First-principles data

orthorhombic KRu2Ge2 (space group Fddd) / r2SCAN meta-GGA / formation energy -0.14 eV/atom
monoclinic RbK2(SeO3)F (space group Cm) / HSE06 hybrid DFT / computed minimum direct band gap 6.11 eV
SrCdSbH (space group P3m1) / r2SCAN meta-GGA / formation energy -0.66 eV/atom
hexagonal ZrCuBi (space group P63/mmc) / r²SCAN+rVV10 / density 10.19 g/cm^3 / energy relative to competing phases 265 meV atom⁻¹ / E_coh 4.29 eV/atom / density of states at the Fermi energy 0.80 per eV per atom
orthorhombic Rb2ZrOS2 (space group Cmcm) / r²SCAN+rVV10 / density 3.43 g/cm^3 / E_coh 4.81 eV/atom
tetragonal Ba3HfO5 (space group P4/mmm) / the Bethe-Salpeter equation (on r²SCAN's bands) / Bethe-Salpeter binding energy E_b of the first singlet exciton 0.549 eV / first bright exciton energy above S_1 0.000 meV / first bright exciton's total oscillator strength 0.41 per nm³ / singlet–triplet energy gap ΔE_ST 46.7 meV
TiTaMo3S10 (space group Cm), wavelength: 633, thickness: 10 / r2SCAN meta-GGA / lowest plasma energy E_p over electric-field directions 0.25 eV / intermediate-to-maximum principal plasma frequency ratio 0.65 / reflectivity R(λ = 633 nm) 32 % / plasmonic FOM (−Re ε/Im ε) at 633 nm 0.00 / lightness in CIE L*a*b* colour space 66 / a* (redness/greenness) -2
tetragonal LiCoBeAl (space group P4mm) / r2SCAN meta-GGA / net magnetization 0.00 μ_B/atom